yttrium hafnium nitride Y2Hf2N3 (No. 12) by GGA-PBEsol -> Debye temperature from elastic constants 469.2 K
VIr8, (110) film, about 11 Å thick ({100} on the underlying cubic axes), with Rh for the outermost Ir by HSE06 hybrid DFT -> work function φ 4.77 eV
Cs4Li2Na2Se3Te (No. 42) by DFT-LDA -> mean atomic volume 30.4 Å3/atom
CoTi2S4 (C2/m) by r2SCAN+rVV10 -> mean atomic volume 15.4 Å3/atom